DFT results

With PBEsol+D3, we obtain for Al$_{3}$AsPSb (No. 20) (remark: doubtful: it includes the strain energy of another functional's geometry) an enthalpy of mixing ΔH$_{mix}$ from the I$\bar{4}$m2 end members Al$_{3}$As$_{2}$Sb and Al$_{3}$P$_{2}$Sb of 0.110 meV/atom.